Calculated properties

With ωB97M-V//ωB97X-D3(BJ), we obtain for the gas-phase dissociation GaF3(CO)⁺ (in loosely held pieces) → GaF2(CO) + F⁺ (remark: not checked against measurements; DFT may falsely share the charge between the ion's pieces) a D(0 K) of 10.38 eV.
With ωB97M-V//ωB97X-D3(BJ), we obtain for bond cleavage in gaseous SiF2ClI⁻ yielding SiF2I⁻ and a neutral Cl atom (remark: not checked against measurements) a D(0 K) of 2.81 eV.
With ωB97M-V//ωB97X-D3(BJ), we obtain for bond cleavage in gaseous CoI(CO)3⁻ yielding Co(CO)3⁻ and a neutral I atom (remark: not checked against measurements; the double hybrid and the other functionals disagree) a D(0 K) of 3.11 eV.
Calculations on loss of H⁺ from gas-phase MoH(CO)4⁺ leaving neutral Mo(CO)4 with ωB97M-V//ωB97X-D3(BJ) (remark: not checked against measurements) yield a D(0 K) of 8.13 eV.